First-principles data

Cu₂CdSnS₂Se₂ (Fmm2) / HSE12s+SOC / calculated HOMO-LUMO gap 1.135 eV
Ag₂HgSnS₂Se₂ (Fmm2), arsenic substitutional on sulfur, As doping level: 12.5% / r2SCAN+rVV10 / calculated HOMO-LUMO gap 0.000 eV
Li₂CrCl₄ (C2/c) / hybrid DFT (HSE06) (remark: not the ground state) / calculated HOMO-LUMO gap 3.234 eV / highest spin moment of any atom 3.723 Bohr magnetons
C40 molybdenum disilicide / rev-vdW-DF2 / calculated HOMO-LUMO gap 0.000 eV
Ga₇P₃Sb₄ (Cm), neutral missing phosphorus atom (site 3 of 3), 42 atoms/cell / DFT (PBEsol) / calculated HOMO-LUMO gap 0.000 eV
MgSc₂SnO₆ (R3), copper substitutional on magnesium, substituted fraction x = 1/4 / hybrid DFT (HSE06) / calculated HOMO-LUMO gap 3.146 eV / total spin moment ms of the cell 1 Bohr magnetons / highest spin moment of any atom 0.802 Bohr magnetons
Cd₂OS (P3m1), neutral missing cadmium atom (next to 1 O), 36 atoms/cell / hybrid DFT (HSE06) / calculated HOMO-LUMO gap 0.199 eV / highest spin moment of any atom 0.341 Bohr magnetons
ordered Ga₀.₃₇₅Al₀.₆₂₅As₀.₇₅Sb₀.₂₅ (Cm), tellurium substitutional on antimony (next to 3 Al and 1 Ga), substituted fraction x = 1/6 / hybrid DFT (HSE06) / calculated HOMO-LUMO gap 0.000 eV
ordered Cd₀.₂₅Hg₀.₇₅S₀.₅Te₀.₅ (Amm2), neutral sulfur-on-tellurium antisite (next to 4 Hg), 32 atoms/cell / hybrid DFT (HSE06) / calculated HOMO-LUMO gap 0.181 eV
AuAg₅Te₈ (I4̄), neutral gold-on-silver antisite (next to 4 Te), 28 atoms/cell / hybrid DFT (HSE06) / calculated HOMO-LUMO gap 0.000 eV
ordered MoS₀.₇₅Se₀.₅Te₀.₇₅ (Pm), phosphorus substitutional on selenium (site 2 of 2), substituted fraction x = 1/4 / rVV10 / calculated HOMO-LUMO gap 0.000 eV
ordered TiSnS₀.₅Se₃.₅ (P3m1), neutral missing selenium atom (site 3 of 7), 36 atoms/cell / vdW-DF-C09 / calculated HOMO-LUMO gap 0.024 eV
MnBiS₂Br (C2/m), neutral bismuth-on-sulfur antisite (3-fold site), 30 atoms/cell / DFT-LDA (remark: not the ground state) / calculated HOMO-LUMO gap 0.000 eV
ordered Cd₀.₂₅Zn₀.₇₅Se₀.₅Te₀.₅ (R3m), neutral tellurium-on-cadmium antisite, 32 atoms/cell / DFT (PBEsol) / calculated HOMO-LUMO gap 0.142 eV
copper zinc tin sulfide (Cu₂ZnSnS₄) (Pmn2₁) / HISS+SOC / calculated HOMO-LUMO gap 1.722 eV
In₇NiSe₈ (Cm), well-separated dopants / hybrid DFT (HSE06) / calculated HOMO-LUMO gap 0.110 eV / total spin moment ms of the cell 2 Bohr magnetons / highest spin moment of any atom 1.125 Bohr magnetons
K₂PtAs₂ (C2/c), neutral missing arsenic atom, 30 atoms/cell / DFT (r2SCAN) / calculated HOMO-LUMO gap 0.000 eV
Nb₃Al₂C (P4₁32), zinc substitutional on aluminum, Zn doping level: 12.5% / DFT (PBEsol) / calculated HOMO-LUMO gap 0.000 eV
ordered Sn₀.₁₂₅Ge₀.₄₃₇₅Si₀.₄₃₇₅ (Pm), phosphorus substitutional on tin (next to 3 Ge and 1 Si), substituted fraction x = 1/4 / r2SCAN+SOC / calculated HOMO-LUMO gap 0.000 eV
Zn2SiO4 (I-42d), Rh substituting for Si, 1 in 6 / DFT (PBEsol) / calculated HOMO-LUMO gap 0.488 eV
ordered Ge₀.₅₆₂₅Si₀.₄₃₇₅ (R3m), neutral missing germanium atom (site 5 of 9), 48 atoms/cell / GFN1-xTB (tight binding) / calculated HOMO-LUMO gap 0.000 eV
NiHgF₆ (R3̄), iridium substitutional on nickel, substituted fraction x = 1/4 / hybrid DFT (HSE06) / calculated HOMO-LUMO gap 0.952 eV / total spin moment ms of the cell 1 Bohr magnetons / highest spin moment of any atom 0.790 Bohr magnetons
NaCl-type tin monoselenide / r2SCAN+SOC / calculated HOMO-LUMO gap 0.190 eV
cubic aluminium phosphide, tellurium substitutional on aluminum, Te doping level: 6.25% / optB86b-vdW / calculated HOMO-LUMO gap 0.000 eV